DFT results

According to DFT-PBEsol, Y substituting for Ca in orthorhombic CaTiO3 [Pnma] (1 in 8) has a substitution energy E$_{sub}$ of -1.05 eV.
At the MACE-MPA-0+D3(BJ) (machine-learned potential) level, In$_2$Ga$_4$Te$_3$S$_3$ [Cm] shows a volume of 26.4 Å3/atom.